DFT results

Formula & System & Method & Remark & Result \\
\hline
(Sc, Ta)-codoped t-HfO2 (P42/nmc) with dopants on 6.25% and 6.25% of cation sites, respectively & fully relaxed Hf28Sc2Ta2O64 supercell, one special quasi-random structure & r²SCAN+rVV10 & - & effective coordination number of Sc 6.0; mean interatomic distance from Sc to its bonded neighbors 2.140 Å; effective coordination number of Hf 6.5; mean interatomic distance from Hf to its bonded neighbors 2.132 Å; effective coordination number of Ta 5.8; mean interatomic distance from Ta to its bonded neighbors 2.007 Å \\
CH2CH* → C2H2* + H* on Hf/N-terminated HfN(100) & - & RPBE//rev-vdW-DF2 & the program warned about an electronic state & reaction barrier measured from the adsorbed reactant 1.07 eV \\
gas-phase reaction CCl → C + Cl & - & a collision-limit estimate on PBE0-D3(BJ) & not checked against measurements & upper-limit estimate of log10(k_∞ / s⁻¹) at T = 200 °C -31.1; upper-limit estimate of log10(k_∞ / s⁻¹) at T = 300 °C -23.0; upper-limit estimate of log10(k_∞ / s⁻¹) at T = 400 °C -17.3 \\
thermal ALD of Ru on Ru(0001) using Ru3(CO)12 and N2H4 & doses: 10 Pa for 2 s then 100 Pa for 10 s, with 5 s purges & a mean-field microkinetic model on optB88-vdW//rev-vdW-DF2 (worse than guessing on published processes) & this model missed its lab check; the model has no sink for the precursor's carbon, so any that stays limits growth; unlimited, CVD-like growth from an endless supply of gas & net areal density of Ru atoms added per cycle at 100 °C 2.2 atoms/nm²; net areal density of Ru atoms added per cycle at 400 °C 140000 atoms/nm² \\